Simulation summary

Cl bound to the C vacancy in hafnium carbide (HfC) (space group Fm-3m, #225) (Cl in 6-fold Hf coordination) was studied in r2SCAN+rVV10 on rescaled r2SCAN geometries (remark: not checked against measurements), where its interstitial Cl–vacancy binding energy without zero-point correction (positive = attractive) equals 5.46 eV and its Cl–vacancy binding energy (relative to interstitial Cl, positive for attraction, with r2SCAN ZPE correction) equals 5.46 eV.